Calculated properties

Q: What does TASK give for tetragonal Li₃PO₄ (lithium phosphate) [I-42m]?
A: The effective mass of electrons is 0.69 m₀.

Q: What does r²SCAN+D3(BJ) give for a sheet of PtS2 [R-3m] (2 layers) (remark: doubtful)?
A: The effective mass of electrons is 0.53 m₀.

Q: What does GGA-PBEsol give for monoclinic K₂HgCl₄ [C2/m]?
A: The effective mass of electrons is 0.45 m₀.

Q: What does LDA give for monoclinic MgCdHg₄S₆ [Cm]?
A: The effective mass of electrons is 0.06 m₀.

Q: What does PBEsol+D3 give for a free-standing 2D crystal of alpha-magnesium chloride (2-layer-thick film)?
A: The effective mass of electrons is 0.37 m₀.

Task: estimate the r²SCAN result for BeCdSnSiP4 [I-4].
Answer: effective mass of electrons 0.31 m₀

Q: What does LDA give for ZrSe2Cl2 [C2/m]?
A: The effective mass of electrons is 0.59 m₀.

Q: What does rev-vdW-DF2 give for orthorhombic SrPb₂F₆ [Immm]?
A: The effective mass of electrons is 0.74 m₀.

Task: estimate the GGA-PBEsol result for orthorhombic Zr₂TiSnO₈ [C222].
Answer: effective mass of electrons 3.14 m₀

Q: What does r²SCAN give for rhombohedral Sb₂S₂Te [R3m]?
A: The effective mass of electrons is 0.51 m₀.

Q: What does GGA-PBEsol give for tetragonal BeOsSi [I4mm]?
A: The effective mass of electrons is 0.52 m₀.

Q: What does GGA-PBEsol give for monoclinic Cu₂AlGaTe₄ [C2] (remark: doubtful: the result may have an error that comes from the set-up or the analysis)?
A: The effective mass of electrons is 0.11 m₀.